Computed values

BSE on r²SCAN predicts that C1 N2 Zn1 (space group I4̄m2) (element: N) has a Bethe-Salpeter exciton binding energy E_b of the first N 1s absorption peak of 1.8 eV and a linear dichroism in N K-edge XAS of 5.141 Mb.